Computed values

formula  symmetry  functional  average volume per atom [Å³/atom]
YInTe2  R-3m  r2SCAN+rVV10  33.2